DFT results

Crystal	Space group	System	Theory	Remark	Result
Mg2LaSnGe	I4mm	(100) surface, 11.0 Å film	DFT-PBEsol	-	mean NN distance 2.820 angstrom; z_max − z_min of the slab's atomic positions 9.354 angstrom; separation of the closest pair of atoms 2.648 angstrom
S₃Sc₄	Cmmm, orthorhombic	Te atom occupying a S lattice site (site 1 of 2), 1 of 12 replaced	hybrid DFT (HSE06)	doubtful: it includes the strain energy of another functional's geometry	ΔE_sub 2.24 eV